Computed values

crystal, space group, case, functional, remark, formation energy [eV]
Ba2O9V5, P4/mmm, "v_Ba⁰, supercell size: 32 atoms, reference: pure elements", PBEsol, -, 5.24
V6SnGe, Pm-3, "neutral Sn vacancy, 32-atom cell, from the pure elements", HSE06, doubtful: it includes the strain energy of another functional's geometry, 4.22
AsGa5In3P7, Pmm2, "In_P⁰ (site 1 of 7), supercell size: 32 atoms, reference: pure elements", MACE-MPA-0+D3(BJ) (machine-learned potential), -, 2.16
Hf3PdSb2Zr3, P31m, "Pd_Zr⁰, supercell size: 27 atoms, reference: pure elements", PET-OMAD-S (machine-learned potential), -, 0.96